Relaxed structures from a DFT study of NF3 adsorbed on GaN(0001), with OH on three in four of the top Ga atoms and H2O on the rest

They can include metastable forms and reference structures, such as a clean host or a free molecule. Learned potentials proposed many of the starting structures, and made any amorphous part.

A slab (Ga48H24N48O12), relaxed in r2SCAN+rVV10 with the first 57 atoms held:
132
Lattice="11.0056 0 0 -5.5028 9.5311 0 0 0 29" pbc="T T F"
H 1.828 0.011 5
H -0.904 1.588 5.001
H 1.827 3.166 5.001
H 7.331 3.188 5
H 4.599 4.765 5.001
H 7.33 6.343 5
H 1.828 6.365 5.001
H -0.904 7.942 5.001
H 1.827 9.52 5.001
N 7.339 0.003 6.021
N 4.586 1.588 5.954
N 10.085 1.588 6.021
N 1.836 3.18 6.021
N 7.339 3.174 6.02
N -0.917 4.766 5.954
N 4.582 4.765 6.021
N -3.667 6.357 6.02
N 1.836 6.351 6.021
N -0.921 7.942 6.021
N 4.586 7.942 5.954
N -3.667 9.528 6.02
Ga 3.708 0.068 6.604
Ga 0.917 1.588 6.64
Ga 6.341 1.589 6.604
Ga 3.708 3.109 6.604
Ga -1.795 3.245 6.604
Ga 0.839 4.766 6.604
Ga 6.42 4.765 6.64
Ga -1.795 6.286 6.604
Ga 3.708 6.422 6.604
Ga 0.917 7.942 6.64
Ga 6.342 7.943 6.604
Ga 3.708 9.463 6.603
N 3.668 0 8.56
N 9.171 0 8.56
N 0.917 1.589 8.56
N 6.42 1.589 8.56
N -1.834 3.177 8.56
N 3.668 3.177 8.56
N 0.917 4.766 8.56
N 6.42 4.766 8.56
N -1.834 6.354 8.56
N 3.668 6.354 8.56
N -4.586 7.943 8.56
N 0.917 7.943 8.56
Ga 1.834 0 9.198
Ga 7.337 0 9.198
Ga -0.917 1.589 9.198
Ga 4.586 1.589 9.198
Ga 1.834 3.177 9.198
Ga 7.337 3.177 9.198
Ga -0.917 4.766 9.198
Ga 4.586 4.766 9.198
Ga -3.668 6.354 9.198
Ga 1.834 6.354 9.198
Ga -0.917 7.943 9.198
Ga 4.586 7.943 9.198
N 1.824 0.001 11.134
N 7.338 0.003 11.137
N -0.918 1.59 11.143
N 4.584 1.591 11.147
N 1.836 3.183 11.148
N 7.342 3.177 11.145
N 4.596 4.766 11.141
N -3.657 6.357 11.132
N 1.819 6.352 11.143
N -0.909 7.946 11.136
N 4.574 7.936 11.131
N -0.916 4.757 11.155
Ga 0.913 1.594 11.781
Ga 6.424 1.588 11.788
Ga 3.672 3.184 11.784
Ga 9.172 3.172 11.82
Ga 0.911 4.766 11.821
Ga 6.439 4.774 11.782
Ga -1.82 6.357 11.793
Ga 3.653 6.351 11.775
Ga 6.405 7.933 11.765
Ga 0.922 7.951 11.8
Ga -1.841 9.525 11.765
Ga 3.67 9.526 11.79
N 3.643 0.001 13.71
N 0.922 1.593 13.717
N 6.41 1.588 13.737
N 6.453 4.795 13.717
N 3.64 6.335 13.709
N -1.805 6.371 13.728
N 6.392 7.934 13.695
N 0.926 7.962 13.734
N 3.672 9.513 13.724
N 3.689 3.195 13.751
N 9.165 3.154 13.784
N 0.911 4.753 13.786
Ga 4.581 1.581 14.297
Ga 4.613 4.795 14.291
Ga -3.696 9.518 14.275
Ga 7.348 0.007 14.398
Ga 10.1 1.554 14.386
Ga 1.844 3.166 14.391
Ga 7.317 3.186 14.39
Ga -0.937 4.765 14.427
Ga -3.637 6.389 14.362
Ga 1.813 6.364 14.396
Ga 4.569 7.918 14.372
Ga -0.905 7.963 14.378
O 7.532 0.323 16.199
O -0.603 1.335 16.199
O 4.314 1.484 16.216
O 2.109 2.902 16.2
O 7.025 3.362 16.201
O 4.871 4.949 16.207
O -1.034 4.955 16.239
O -3.616 6.731 16.174
O 1.798 6.661 16.213
O 4.598 7.579 16.191
O -0.922 8.385 16.172
O -3.889 9.322 16.199
H 0.721 0.174 16.427
H 3.423 1.921 16.417
H 5.715 4.454 16.431
H 4.954 5.941 16.395
H -3.845 8.316 16.384
H 4.331 0.507 16.45
H 3.675 7.489 16.483
H 9.59 0.982 16.596
H 6.991 2.488 16.617
H 1.293 2.629 16.641
H -2.801 6.369 16.554
H -1.479 4.208 16.657
H 1.605 5.863 16.719
H -0.343 7.798 16.674
H 1.763 9.088 16.719
